Computed values

PET-MAD-S 1.6 (machine-learned potential) gives Fe₂LiNaP₂ (P4mm) (+1% (001) biaxial strain) an atomic volume of 15.2 Å^3/atom.
PBE gives HfTiO4 (I-4m2) a unit-cell edge length a of 3.919 Å, a lattice parameter c of 10.16 Å, a density ρ of 6.179 g/cm^3, a nearest-neighbor distance averaged over all atoms of 1.998 Å, a min. Hf–1NN distance of 2.036 Å and a distance from hafnium to the furthest atom in its first coordination sphere of 2.161 Å. Experiment gives HfTiO4 (Pbcn) a density of 7.21 g/cm³.